Formula  Space group  Method  Magnitude of the Al quadrupole coupling constant [MHz]  Highest nuclear quadrupole resonance frequency of aluminum [MHz]  EFG V_zz (Sb) [×10²¹ V/m²]  Quadrupole asymmetry parameter for antimony  Magnitude of the Sb quadrupole coupling constant [MHz]  Highest nuclear quadrupole resonance frequency of antimony [MHz]
orthorhombic AlBa₂SbS₅  Pnma, no. 62  r²SCAN+rVV10  5.66  1.52  -24.7  0.44  324  93.8